First-principles data

Compound; Space group; Case; Theory; Remark; Result
wurtzite GaN; -; complex formed by manganese replacing gallium and a fluorine interstitial defect (Mn(Ga)–F(i)), ground-state structure at each charge state q; r2SCAN; not checked against measurements; "relaxation volume of the defect with charge -1, electron chemical potential at the VBM 8.9 Å^3; V_rel (q = -1, EF = CBM) 3.2 Å^3; change in formation energy per unit tensile biaxial strain in the (001) plane for charge state -1 with the Fermi level at the valence band maximum -125 meV/%; lowest slope of formation energy vs. tensile strain among defect orientations, uniaxial stress along [100], charge -1, Fermi level at the valence band maximum -57 meV/%; strain coefficient of the formation energy (tension positive) for uniaxial loading along [100] with free lateral relaxation, most positive over orientations, charge -1, Fermi level at EV -35 meV/%"
AuAl2; Fm-3m; Cr on Al's site; r2SCAN; -; "net Bader charge of chromium 0.84 e; atomic magnetic moment of chromium 3.70 μB; relaxation volume 2.8 Å^3; d_min(Cr-Au) 2.66 Å; d_min(Cr-Al) 2.99 Å"
the reaction Ir(cyclo[C(CH2)CHCHCHCH])* → Ir* + cyclo[C(CH2)CHCHCHCH]* on Ir(211) precovered with 3.7 O per nm²; -; 1.09 nm² cell; r2SCAN+rVV10//rev-vdW-DF2; "the same calculation in rev-vdW-DF2 missed its lab check on clean surfaces' barriers; the barrier may be far too high, as the path may not begin at the reactant's lowest pose; the layer rearranges into a higher form than its reference, and a lower one may exist; the clean surface was searched harder than the layer; DFT didn't follow the whole path; it binds differently on the clean surface"; difference in gas-referenced transition-state energy between the covered and clean surfaces (covered − clean) 1.73 eV
surface step CH3NH* → CH3* + NH* on aluminum/copper-terminated θ-CuAl2(101); -; -; r2SCAN+rVV10//rev-vdW-DF2; not checked against measurements; reaction energy relative to isolated adsorbed species, without coadsorbate interactions -0.38 eV
amorphous In-Ga oxide (In:Ga = 2:1); -; O atom (bonded to 3 In at 2.09 to 2.15 Å), defect-free, quenched sample 6; r2SCAN; "such values missed their lab check; a learned potential made the glass"; "electric quadrupole coupling constant C_Q of the O-17 nucleus 4.43 MHz; EFG asymmetry parameter η 0.54"
B3 AlP; -; rhodium replacing aluminum (Rh(Al)); DD-RSH-CAM; -; lowest stable charge state q -1 e
aqueous-phase reaction of F⁻ with Ge(GeH3)(SiH3)2-H (SiGe cluster model) that breaks the Ge-H bond; -; 1 M etchant, +3 explicit H2O, direct reaction, no adduct formed; r2SCAN-D4/SMD//B3LYP-D4; this method missed its lab check; "relative Gibbs energy of the pre-reactive complex (25 °C, separated reactants as zero) 34.7 kJ mol⁻¹; free energy barrier measured from the isolated reactants at 25 °C for forming Ge–F and breaking Ge–H with H transfer 170.1 kJ mol⁻¹; Gibbs free energy change from the separated reactants to the product complex at 25 °C 54.8 kJ mol⁻¹"
rutile SnO2; #136; manganese replacing tin (Mn(Sn)), uncharged, 3 unpaired e⁻; PBEsol; -; "on-site force constant of Mn along the softest direction 17.7 eV/Å²; intermediate principal on-site spring constant k_mid of manganese 19.6 eV/Å²; on-site IFC of Mn (stiffest axis) 26.8 eV/Å²"
ZrC; #225; oxygen interstitial defect (O(i)), kick-out configuration with O on the C site, in equilibrium with 1 bar H2O and 1 bar H2, provided no compound precipitates; RPBE on rescaled r2SCAN geometries; not checked against measurements; "log₁₀ ceq (dissolved O atoms per host atom, T = 100 °C) -20.5; log₁₀ ceq (dissolved O atoms per host atom, T = 400 °C) -11.7; log₁₀ ceq (dissolved O atoms per host atom, T = 800 °C) -7.4"
intermediate in the aqueous cleavage of the Si-C bond of Si(OH)F2-CH2SiH3 (a cluster model of SiC or SiCO) by water (helped by NH3); -; "3 further explicit waters, etchant at 1 mol/L, associative path; at this point: adduct"; ωB97M-V/SMD//B3LYP-D4; -; "Wiberg bond order (WBO) of the silicon–carbon bond to the leaving group 0.74; IAO charge on the central Si atom 1.85 e; IAO charge on the leaving C -1.12 e"
gaseous ReI5; -; name: rhenium pentaiodide; binary-encounter-Bethe (BEB) theory on G0W0 levels//ωB97X-D3(BJ); not checked against measurements; "electron-impact ionization rate constant (Maxwellian EEDF, Te = 2 eV) 2.5e-15 m³/s; electron-impact ionization rate constant (Maxwellian EEDF, Te = 3 eV) 1.6e-14 m³/s; electron-impact ionization rate constant (Maxwellian EEDF, Te = 5 eV) 8.2e-14 m³/s; electron-impact ionization rate constant (Maxwellian EEDF, Te = 10 eV) 3.3e-13 m³/s"
reaction WCl5(g) + 5/2 HCOOH(g) → W(s) + 5/2 CO2(g) + 5 HCl(g), per W atom deposited; -; -; r2SCAN+rVV10//rev-vdW-DF2; this method missed its lab check, putting depositions too far uphill; "ΔE_rxn (electronic) 0.94 eV; Gibbs free energy of reaction at 200 °C and 1 bar partial pressure of each gas -1.85 eV; Gibbs free energy of reaction at 300 °C and 1 bar partial pressure of each gas -2.33 eV; Gibbs free energy of reaction at 400 °C and 1 bar partial pressure of each gas -2.82 eV"
aqueous Si–N bond cleavage in Si(NH2)F2-NHSiH3 (Si3N4 cluster model) by H2O with the assistance of NH3; -; associative attack at 1 molar etchant, with 3 more water molecules included explicitly; ωB97M-V/C-PCM//B3LYP-D4; "this method missed its lab check; ωB97M-V's Si-N barriers are far below those from measured etch rates"; "Gibbs free energy barrier at 25 °C (largest rise from the reactants or any preceding minimum) 49.3 kJ mol⁻¹; log10 k (Eyring, per bond, k in s⁻¹, 25 °C, 1 M etchant) 4.2"
Al; #225; Cu-S pair (Cu on Al's site and S off-centre on a vacant Al site), supercell with 108 lattice sites; RPBE on rescaled r2SCAN geometries; "not checked against measurements; may include binding to the vacancy beside S; may not be converged with the k-mesh; only an order of magnitude, with no vibrational entropy"; "log10 of the equilibrium association constant K = [XY]/([X][Y]) in dilute solution at 100 °C (pair and free-solute concentrations per host atom) 1.5; log10 of the equilibrium association constant K = [XY]/([X][Y]) in dilute solution at 400 °C (pair and free-solute concentrations per host atom) 1.3"
interstitial-mechanism diffusion of N along the Σ3 (111)/[1-10] symmetric tilt grain boundary of IrAl (CsCl type); -; -; r2SCAN; not checked against measurements; E_seg relative to the same defect in bulk IrAl (negative = bound) -2.30 eV
HfO2; #29; complex formed by silicon replacing hafnium and tantalum replacing hafnium (Si(Hf)–Ta(Hf)), charge -2, spin 1/2, about C1 symmetry, nucleus: O with 3 Hf at 2.09 to 2.25 Å and 1 Ta at 2.21 Å, 2.21 Å from the atom with the most spin; HSE06; the electron may be partly the host's own; "isotropic ¹⁷O hyperfine constant A_iso 0.55 MHz; anisotropic part b of the ¹⁷O hyperfine interaction (A∥ = a_iso + 2b) -4.00 MHz; ¹⁷O quadrupolar coupling constant CQ -1.73 MHz; EFG asymmetry parameter η 0.15; net spin within the atom's Voronoi cell 0.036 electrons; net p-electron spin within the atom's projector augmented-wave sphere 0.008 electrons"
aqueous cleavage of the Si-O bond of Si(C(CH3)3)(OH)2-OSiH3 (a cluster model of a low-k film or a silane's monolayer) by water (helped by H3PO4); -; associative attack at 1 molar etchant, with 3 more water molecules included explicitly; PBE0-D3(BJ)/SMD//B3LYP-D4; "this method missed its lab check; the change with temperature is unreliable"; "log10 k (Eyring, per bond, k in s⁻¹, 80 °C, 1 M etchant) -6.4; log10 k (Eyring, per bond, k in s⁻¹, 160 °C, 1 M etchant) -4.9"
cyclo[CH(CH2CH3)CH2CH2CH2CH2]* + * → cyclo[C(CH2CH3)CH2CH2CH2CH2]* + H* over Rh(100); -; -; r2SCAN+rVV10//rev-vdW-DF2; the same calculation in rev-vdW-DF2 missed its lab check; "forward activation barrier from the adsorbed reactant 0.59 eV; Ea,app (from the gas-phase reactant) -0.52 eV"
O diffusion from a deeper to a shallower site at Co/Si-terminated CoSi2(110); -; 1.2 at./nm² of O, subsurface-to-surface migration between the most stable sites, starting depth up to 2.15 Å; r2SCAN+rVV10 on rescaled rev-vdW-DF2 geometries; "not checked against measurements; a lower route may have been missed"; ZPE-uncorrected overall barrier 0.90 eV
reaction Ru(CH3)Cp(CO)2* → Ru(CH3)Cp(CO)* + CO* on Ru(0001) precovered with 6.3 CH3 per nm²; -; slab area 1.59 × 10⁻¹⁴ cm² per cell; RPBE//rev-vdW-DF2; "the layer rearranges into a higher form than its reference, and a lower one may exist; the search may have missed a lower arrangement of the layer"; difference in gas-referenced transition-state energy between the covered and clean surfaces (covered − clean) 2.40 eV
reaction 2 MoH2Cp2(g) + (CH3)3CNH2(g) → Mo2N(s) + 61/14 CpH(g) + 31/14 CH4(g); -; -; rev-vdW-DF2; this method missed its lab check, putting depositions too far uphill; "ΔE_rxn (electronic) -0.33 eV; Gibbs free energy of reaction at 200 °C and 1 bar partial pressure of each gas -3.18 eV; Gibbs free energy of reaction at 300 °C and 1 bar partial pressure of each gas -3.75 eV; Gibbs free energy of reaction at 400 °C and 1 bar partial pressure of each gas -4.31 eV"
beta-Si3N4; -; technetium replacing silicon (Tc(Si)), total spin moment of 1 μB in the -2 charge state and 0 μB in the -3 charge state, with a metastable structure in the -2 charge state; r2SCAN + one-dimensional multiphonon theory with HSE06 coupling; "one charge is never the lowest (negative U); from an extrapolated curve; other routes probably dominate; such values missed their lab check badly, and real capture can be far faster"; direct multiphonon-emission cross section for valence-band hole capture at 300 K, q = -3 1.3e-22 cm²
PH3 on clean TiC(100); -; coverage 0.82 per nm², reacted: split into PH2 (on C and Ti) and H (on C), 1 P-H bond opened; rev-vdW-DF2; "the same calculation in r2SCAN+rVV10 missed its lab check; other products may be lower"; energy change on reactive adsorption of the gas-phase molecule (negative if exothermic) -1.35 eV
amorphous Ga-Zn oxide (Ga:Zn = 5:1); -; "O atom (bonded to 3 Ga; 2.64 Å from the defect) at an O vacancy holding one H (charge -1; as H on metal; the missing O was bonded to 3 Ga; nearest metals Ga at 1.6 Å, Ga at 1.7 Å, Ga at 2.2 Å, Ga at 3.2 Å and Ga at 3.3 Å)"; LAK on r2SCAN geometries; "such values missed their lab check; a learned potential made the glass; metals trap two of the electrons"; electric quadrupole coupling constant C_Q of the O-17 nucleus 5.11 MHz
S_Co at the Si-terminated CoSi2(111)/Ti(0001) coincidence interface; -; areal solute density 1/0.86 nm⁻², commensurate 7:12 surface cells, θ = 10.9°, ε(Ti) = -2.2%, -2.2%; RPBE; "not checked against measurements; an idealized interface, with no sites tried inside the Ti; the partner has distorted; a lower, rearranged form isn't counted; may depend strongly on the coverage; the interface was relaxed in a higher electronic state"; segregation energy at the most stable site, relative to a substitutional site in bulk CoSi2 (negative = favorable segregation) -0.15 eV
gaseous CrO2Br2; -; name: dibromodioxochromium; binary-encounter-Bethe (BEB) theory on G0W0 levels//ωB97X-D3(BJ); not checked against measurements; "total electron impact ionisation cross-section at 100 eV 13.7 Å²; total electron impact ionisation cross-section at 200 eV 11.1 Å²; total electron impact ionisation cross-section at 500 eV 6.69 Å²; total electron impact ionisation cross-section at 1000 eV 4.10 Å²"
MgZnO2; #26; boron replacing oxygen (B(O)), chemically ordered alloy, host site 2a with 2 Mg/2 Zn coordination, d_avg = 1.98 Å, in the growth limit that most favors the defect, μ_B = -2.01 eV and μ_O = -3.28 eV vs. the elements; r2SCAN with HSE06 band edges; "an unsure finite-size correction; the host itself is unstable; the chemical potentials are unsure; not checked against measurements"; E_f(q = +5, EF = E_VBM) -5.21 eV
single In_ad on TiN(111) + 1 ML F (adlayer at the next N lattice positions); -; -; transition-state theory on rev-vdW-DF2 with r2SCAN+rVV10's prefactor; "the same calculation in r2SCAN+rVV10 missed its lab check on barriers; an idealized termination; only a scale, as the barrier is under 3 kT"; "hopping rate per path in the easiest direction at 25 °C 1.4e+11 s⁻¹; hopping rate per path in the easiest direction at 100 °C 2.1e+11 s⁻¹; hopping rate per path in the easiest direction at 250 °C 3.5e+11 s⁻¹; hopping rate per path in the easiest direction at 400 °C 4.6e+11 s⁻¹"
H_O-substituted α-Ga2O3 (R-3c) at an H fraction of 1.04% on the O site, 6.5×10²⁰ cm⁻³; -; periodically doped with neutral impurities, r2SCAN cell parameters from before doping, excluding SOC; r2SCAN; the same calculation in HSE06 missed its lab check; "conductivity effective mass along c (pristine host, rigid-band model, same electron density) 0.385 mₑ; optical effective mass perpendicular to the c axis (undoped host, rigid bands, same electron concentration) 0.368 mₑ"
cubic BAs; #216; chromium replacing boron (Cr(B)), net spin moment: 3 μB for charge 0, 4 μB for charge -1; DD-r2SCAN; -; "(−1/0) thermodynamic transition level above the valence band edge 1.20 eV; (−1/0) thermodynamic transition level below the conduction band edge 0.69 eV"
rocksalt MgO with 2 Li_Mg and 2 F_O per 16 f.u.; -; lowest arrangement found, stress-free, space group Fmmm; r2SCAN+rVV10; not checked against measurements; "avg. bond distance for Mg 2.085 Å; shortest bond distance involving magnesium 2.011 Å; effective coordination number (ECN) of magnesium 6; Δr_max(Mg) from the ideal site 0.07 Å; avg. bond distance for Li 2.079 Å; shortest bond distance involving lithium 1.980 Å"
a-In–Ga–Zn–O with cation ratio In:Ga:Zn = 3:1:2; -; "In atom (bonded to 6 O; 3.81 Å from the defect) at an O vacancy (charge +2; the missing O was bonded to 2 In, 1 Ga and 1 Zn; nearest metals In at 1.9 Å, Ga at 2.0 Å, In at 2.6 Å, In at 2.9 Å and Zn at 3.2 Å)"; HSE06 on r2SCAN geometries; "such values missed their lab check, which had only other elements; a learned potential made the glass; includes a lasting rearrangement of the glass; the sign means little, as η is near 1"; ¹¹⁵In NQCC (C_Q) 241 MHz